## Ca₂Cu₆P₅ (I4/mmm, No. 139)
r2SCAN meta-GGA results
cell volume per atom: 15.0 Å³ per atom